Compound & Space group & System & Functional & Remark & Specific surface energy [J/m²] \\
\hline
Ti6AuAs2 & P-62m & (10-10) surface, 18.2 Å film & GGA-PBEsol & - & 2.1 \\
(110)-oriented TiHfCN surface & P4/mmm, No. 123 & 11.0 Å thin film & GGA-PBEsol & - & 1.7 \\
(110)-oriented Ti$_3$Ru surface & P4/mmm, No. 123 & 8.6 Å thin film & HSE & doubtful: it includes the strain energy of another functional's geometry & 2.0 \\
MnFe2Co & P-6m2 & (11-20) surface, 7.3 Å film & SevenNet-l3i5 (machine-learned potential) & - & 3.0 \\
(11$\bar{2}$0)-oriented NaF$_3$ surface & R$\bar{3}$m, No. 166 & 5.6 Å thin film & SevenNet-l3i5 (machine-learned potential) & - & 0.3 \\
(100)-oriented Ir$_3$CuZn$_4$ surface & I4/mmm, No. 139 & 6.3 Å thin film & r2SCAN+SOC & doubtful: it includes the strain energy of another functional's geometry & 1.8 \\
(100)-oriented HfAuN surface & I4/mmm, No. 139 & 5.8 Å thin film & GGA-PBEsol & - & 1.6 \\
(100)-oriented LuVO$_3$ perovskite surface & - & 8.3 Å thin film & CHGNet 0.3.0 (machine-learned potential) & - & 0.9 \\
(010)-oriented PtNiCu$_2$Al$_6$ surface & Cm, No. 8 & 4.1 Å thin film & MS0 & doubtful: it includes the strain energy of another functional's geometry & 1.5 \\
Y2Fe2CSn2 & C2/m & (010) surface, 4.1 Å film & r²SCAN & - & 1.5 \\
ZrMoN & P4/nmm & (100) surface, 4.8 Å film & GGA-PBEsol & - & 3.2 \\
(110)-oriented SrCa$_2$Al surface & P4mm, No. 99 & 5.4 Å thin film & AM05 & doubtful: it includes the strain energy of another functional's geometry & 0.7 \\